S₅Sn₄ in I4/m was studied in r²SCAN+rVV10, where its difference in %R between polarizations (λ = 633 nm) equals 10 points, its avg. imaginary dielectric constant from band-to-band transitions (800–2500 nm) equals 11.2, its ⟨σ_abs⟩/V over the 700–1350 nm band for a small sphere in H₂O equals 11.8 μm² per μm³ and its ⟨σ_abs⟩/V over the 400–700 nm band for a small sphere in H₂O equals 7.9 μm² per μm³. Al3Ti4Ta2NbO20 in Cm was studied in r²SCAN, where its ΔH_f equals -3.20 eV atom⁻¹. Within r²SCAN, tetragonal silicon disulfide (temperature: 300) is found to have a c-axis lattice thermal conductivity at 300 K from the Boltzmann transport equation with r2SCAN of 16.58 W m-1 K-1. Within Boltzmann equation in PET-MAD, on a structure that the potential relaxed and DFT didn't, CuO₂Pd in Pmmm (temperature: 300) is found to have a fractional contribution of the wave-like channel to κ_ph at T = 300 K from the BTE using a machine-learning potential (MLP) of 0.30 %, a proportion of heat-carrying phonon scattering due to 4-phonon interactions at 300 K (Peierls-Boltzmann equation, machine-learning force field) of 8.0 %, a MFP below which phonons contribute 50% of κ_lat at 300 K (ML potential, BTE) of 73.1 nm, a lattice thermal conductivity along the a axis at 300 K from the Boltzmann transport equation with a machine learning interatomic potential of 31.79 W m-1 K-1, a bb component of the lattice thermal conductivity tensor at 300 K (BTE with MLIP force constants) of 58.60 W m-1 K-1 and a c-axis κ_lat at 300 K from Boltzmann transport with a machine-learned force field of 34.77 W m-1 K-1. Within r²SCAN, with a core hole, Al₃Li₄NbO₈ in P3m1 is found to have a mean E_B(O 1s) with the core hole included of 531.54 eV and a site-to-site spread in O 1s binding energy (max − min) of 1.25 eV. zinc-blende gallium(III) phosphide (temperature: 300, bands: hse06, carriers: holes, doping: 19) was studied in strained cells' stresses (r²SCAN), where its longitudinal elastic modulus (AMSET input) equals 165 GPa. Within r²SCAN+rVV10, AsHgSb in R3m is found to have a shear modulus of elasticity of 10 GPa and a tensile modulus of 26 GPa. Fe₁₃Mn₁₇O₄₀ in P-1 was studied in r²SCAN+U, where its shear modulus of elasticity equals 58 GPa and its tensile modulus equals 157 GPa.